Compound  System  Functional  Remark  Result
initially bare Cu(110), after adsorbing 5.6 N per nm²  reaction NH3(g) → N(surface) + 3/2 H2(g), 0.72 nm² cell  rev-vdW-DF2//r²SCAN+rVV10  r2SCAN+rVV10 missed its lab check; a rebuilt layer, which a real surface needn't reach  mean reaction energy (from zero up to this coverage) 1.43 eV
O-covered Al(110) at a coverage of 26.7 O atoms/nm², starting from the clean surface  reaction O(g) → O(surface), A = 0.90 nm² per surface cell  RPBE//r²SCAN+rVV10  r2SCAN+rVV10 missed its lab check; a rebuilt layer, which a real surface needn't reach  mean reaction energy (from zero up to this coverage) -7.32 eV
mixed H/F-terminated Si(111), made from the one-H-per-top-Si-atom surface by replacing 7.8 H per nm² with F  reaction H(surface) + HF(g) → F(surface) + H2(g), A = 1.15 nm² per surface cell  RPBE//r²SCAN+rVV10  r2SCAN+rVV10 missed its lab check on metals  mean reaction energy (from zero up to this coverage) -0.79 eV; mean reaction energy (from 5.2 per nm² up to this coverage) -0.74 eV
hydroxylated wurtzite ZnO(0001) bearing 5.6 μ-OH per nm², after Br replaced 0.9 OH per nm²  reaction OH(surface) + HBr(g) → Br(surface) + H2O(g), A = 1.08 nm² per surface cell  RPBE//r²SCAN+rVV10  not checked against measurements; a rebuilt layer, which a real surface needn't reach; the polar slab has an unscreened field  mean reaction energy (from zero up to this coverage) -1.34 eV
initially bare m-HfO2(-111) after substitution of 3.1 O/nm² by 2 F per O removed  reaction O(surface) + F2(g) → 2 F(surface) + 1/2 O2(g), A = 1.31 nm² per surface cell  rev-vdW-DF2//r²SCAN+rVV10  not checked against measurements  mean reaction energy (from zero up to this coverage) -5.08 eV
initially adsorbate-free anatase TiO2(101) with 1.7 × 10¹⁴ O atoms/cm² replaced, 2 Cl for each O  reaction O(surface) + 2 HCl(g) → 2 Cl(surface) + H2O(g), A = 1.16 nm² per surface cell  RPBE//r²SCAN+rVV10  not checked against measurements  mean reaction energy (from zero up to this coverage) -0.36 eV; mean reaction energy (from 0.9 per nm² up to this coverage) -0.35 eV
rearranged OH-bearing amorphous InGaZnO4 slab with 5.2 F atoms per nm² in place of OH  reaction OH(surface) + HF(g) → F(surface) + H2O(g), A = 1.16 nm² per surface cell  RPBE//r²SCAN+rVV10  not checked against measurements; one patch of a glass that a learned potential made  mean reaction energy (from zero up to this coverage) -0.27 eV; mean reaction energy (from 3.4 per nm² up to this coverage) -0.13 eV
slab of AlN(0001) passivated with NH2 on ¾ of its uppermost Al atoms and NH3 on the remaining ¼, after one-for-one replacement of NH2 by Cl to a coverage of 1.0 Cl/nm²  reaction NH2(surface) + 1/2 Cl2(g) → Cl(surface) + 1/2 N2(g) + H2(g), A = 1.00 nm² per surface cell  rev-vdW-DF2//r²SCAN+rVV10  not checked against measurements; the polar slab has an unscreened field  mean reaction energy (from zero up to this coverage) -1.11 eV
rearranged form of amorphous Al2O3 with OH, after adsorbing 5.4 HF per nm²  reaction HF(g) → HF(surface, split or whole), 1.11 nm² cell  HSE06//r²SCAN+rVV10  not checked against measurements; a rebuilt layer, which a real surface needn't reach; one patch of a glass that a learned potential made  mean reaction energy (from zero up to this coverage) -1.20 eV; mean reaction energy (from 3.6 per nm² up to this coverage) -0.99 eV